Computed values

- AlIr2Y2 (Immm, No. 71): DFT (r2SCAN) absorption of a small sphere in water (400 to 700 nm) 15 μm²/μm³, absorption of a small sphere in water (700 to 1350 nm) 5.7 μm²/μm³
- PdAu2Sb6 (P-31m): r²SCAN+rVV10 absorption of a small sphere in water (400 to 700 nm) 12 μm²/μm³, absorption of a small sphere in water (700 to 1350 nm) 3.5 μm²/μm³
- AuTaTi2 (P4/mmm, No. 123): DFT (r2SCAN) absorption of a small sphere in water (400 to 700 nm) 15 μm²/μm³, absorption of a small sphere in water (700 to 1350 nm) 5.0 μm²/μm³
- Ga4PdIr3 (P4/mmm, No. 123): DFT (r2SCAN) absorption of a small sphere in water (400 to 700 nm) 18 μm²/μm³, absorption of a small sphere in water (700 to 1350 nm) 6.7 μm²/μm³
- SnY4Sb3 (Pm-3m, No. 221): r²SCAN+rVV10 absorption of a small sphere in water (400 to 700 nm) 14 μm²/μm³, absorption of a small sphere in water (700 to 1350 nm) 9.8 μm²/μm³
- Ag5LaSe4 (Immm, No. 71): DFT (r2SCAN) absorption of a small sphere in water (400 to 700 nm) 6.1 μm²/μm³, absorption of a small sphere in water (700 to 1350 nm) 2.3 μm²/μm³
- La2AgZn3Ga4 (P-4m2): DFT (r2SCAN) absorption of a small sphere in water (400 to 700 nm) 15 μm²/μm³, absorption of a small sphere in water (700 to 1350 nm) 5.6 μm²/μm³
- Al2Cu2Y (I4/mmm, No. 139): DFT (r2SCAN) absorption of a small sphere in water (400 to 700 nm) 22 μm²/μm³, absorption of a small sphere in water (700 to 1350 nm) 4.9 μm²/μm³
- BaPt2Al3 (Cmcm): DFT (r2SCAN) absorption of a small sphere in water (400 to 700 nm) 18 μm²/μm³, absorption of a small sphere in water (700 to 1350 nm) 6.3 μm²/μm³
- Hf5Rh4Pd (P4/mmm): DFT (r2SCAN) absorption of a small sphere in water (400 to 700 nm) 24 μm²/μm³, absorption of a small sphere in water (700 to 1350 nm) 5.2 μm²/μm³
- LaSr3B24 (Cmmm, No. 65): DFT (r2SCAN) absorption of a small sphere in water (400 to 700 nm) 4.9 μm²/μm³, absorption of a small sphere in water (700 to 1350 nm) 12 μm²/μm³
- Ga2Ag4La3 (C2/m, No. 12): DFT (r2SCAN) absorption of a small sphere in water (400 to 700 nm) 29 μm²/μm³, absorption of a small sphere in water (700 to 1350 nm) 5.6 μm²/μm³
- V2SiC (P63/mmc): DFT (r2SCAN) absorption of a small sphere in water (400 to 700 nm) 13 μm²/μm³, absorption of a small sphere in water (700 to 1350 nm) 3.6 μm²/μm³
- Sn6Rh4Mg (I-42m, No. 121): DFT (r2SCAN) absorption of a small sphere in water (400 to 700 nm) 10 μm²/μm³, absorption of a small sphere in water (700 to 1350 nm) 5.4 μm²/μm³
- Rh5NiHf6 (Immm, No. 71): DFT (r2SCAN) absorption of a small sphere in water (400 to 700 nm) 20 μm²/μm³, absorption of a small sphere in water (700 to 1350 nm) 6.2 μm²/μm³
- HfSb2 (P4/nmm): DFT (r2SCAN) absorption of a small sphere in water (400 to 700 nm) 10 μm²/μm³, absorption of a small sphere in water (700 to 1350 nm) 3.9 μm²/μm³
- Nb2Ti3Ge3 (P63/mcm, No. 193): DFT (r2SCAN) absorption of a small sphere in water (400 to 700 nm) 15 μm²/μm³, absorption of a small sphere in water (700 to 1350 nm) 4.3 μm²/μm³
- In5Mg6Sr3 (Immm, No. 71): DFT (r2SCAN) absorption of a small sphere in water (400 to 700 nm) 14 μm²/μm³, absorption of a small sphere in water (700 to 1350 nm) 3.8 μm²/μm³
- Ga2AuSrGe (Imm2, No. 44): DFT (r2SCAN) absorption of a small sphere in water (400 to 700 nm) 18 μm²/μm³, absorption of a small sphere in water (700 to 1350 nm) 4.6 μm²/μm³
- Au2Cu5Pd4 (C2/m, No. 12): DFT (r2SCAN) absorption of a small sphere in water (400 to 700 nm) 20 μm²/μm³, absorption of a small sphere in water (700 to 1350 nm) 4.7 μm²/μm³
- AlAu4Mg2La (R-3m, No. 166): DFT (r2SCAN) absorption of a small sphere in water (400 to 700 nm) 16 μm²/μm³, absorption of a small sphere in water (700 to 1350 nm) 4.4 μm²/μm³
- Ga3RuHo (Pm-3m, No. 221): DFT (r2SCAN) absorption of a small sphere in water (400 to 700 nm) 13 μm²/μm³, absorption of a small sphere in water (700 to 1350 nm) 4.6 μm²/μm³
- Ni6CrMg (P4/mmm, No. 123): DFT (r2SCAN) absorption of a small sphere in water (400 to 700 nm) 12 μm²/μm³, absorption of a small sphere in water (700 to 1350 nm) 2.7 μm²/μm³
- LaY2As3 (Immm): r²SCAN+rVV10 absorption of a small sphere in water (400 to 700 nm) 11 μm²/μm³, absorption of a small sphere in water (700 to 1350 nm) 4.2 μm²/μm³